Simulation summary

| formula | theory | remark | result |
|---|---|---|---|
| substitutional Se on the S sublattice next to an adjacent V_S in the same S sublayer of unsupported monolayer 2H-MoS2 | rev-vdW-DF2 | a lower bound, as the guest's own compounds aren't counted; not checked against measurements | formation energy when neutral (Mo-rich, with Se from solid Se) 0.56 eV; formation energy when neutral (S-rich, with Se from solid Se) 3.23 eV |
| substitutional fluorine on the sulfur sublattice of a suspended 2H-WS2 monolayer at 2% compressive biaxial strain | rev-vdW-DF2 | not checked against measurements | formation energy when neutral (from F2 gas and α-S) -0.20 eV |
| an adatom of Au on free-standing monolayer MoSi2N4 | r2SCAN+rVV10 | not checked against measurements | formation energy when neutral (from fcc Au) 3.22 eV |
| substrate-free 1L 2H-MoTe2 containing an intralayer Pt interstitial | rev-vdW-DF2 | not checked against measurements | formation energy when neutral (from fcc Pt) 1.95 eV |
| substrate-free 1L 2H-MoSe2 containing an intralayer Mn interstitial | HSE06 | the same atoms are lower as another defect; a hybrid suits the metal reservoir poorly; not checked against measurements | formation energy when neutral (from α-Mn) 3.36 eV |